Calculated properties

reaction TiBr* + H* → Ti* + HBr* on Si/Ti-terminated C54-TiSi2(131) (axes a < b < c) by RPBE//rev-vdW-DF2 (remark: no saddle, and the path may rise further; the top lies below the separated reactants or products) => proposed-path barrier height with the reactants adsorbed far apart as the zero of energy 1.97 eV